First-principles data

Crystal & Space group & System & Method & Remark & Result \\
\hline
diamond-cubic Ge & Fd-3m & S on Ge's site next to a vacancy of Ge, at the measured lattice, charge +1, spin 1/2, about Cs symmetry, nucleus: S with 3 Ge at 2.41 Å, part of the defect, 3.95 Å from the atom with the most spin & r²SCAN on HSE06 geometries & probably depends on the cell's size; sensitive to the k-mesh; the isotropic part lacks core polarization & A_iso(³³S) -0.10 MHz; dipolar part T of the ³³S hyperfine tensor (A∥ = A_iso + 2T) 0.13 MHz \\
In-Zn-O in the amorphous phase (In:Zn at. ratio 1:2) & - & O atom (bonded to 1 In and 3 Zn; 3.37 Å from the defect) at an O vacancy holding two H (charge 0; as two H on metals; the missing O was bonded to 2 In and 1 Zn; nearest metals Zn at 1.8 Å, In at 1.9 Å, In at 2.4 Å, In at 3.1 Å and Zn at 3.6 Å) & LAK on r²SCAN geometries & such values missed their lab check; a learned potential made the glass & oxygen-17 quadrupolar coupling C_Q 2.12 MHz \\